CdAsP (space group I2$_1$2$_1$2$_1$) was studied in r2SCAN+rVV10, where its cell volume per atom equals 23 Å^3/atom.
Within r2SCAN+D4, the (010) facet of GeSe (space group Cmc2$_1$) is found to have a surface energy per unit area of 0.2 J m-2.
Within r2SCAN+rVV10, Pt$_2$Pr$_2$O$_7$ pyrochlore is found to have a shear modulus of 85 GPa and a tensile modulus of 223 GPa.
Ta3Nb3Te8 (space group P-6) was studied in r2SCAN, from the Fermi surface, where its directionally averaged Drude plasma energy equals 1.79 eV.